Simulation summary

1. AlCoRhNi (space group Pmmm): RPA@PBEsol (remark: doubtful: it includes the strain energy of another functional's geometry) mixing energy relative to AlCo2Ni and AlRh2Ni in the P4/mmm structure 9.514 meV atom⁻¹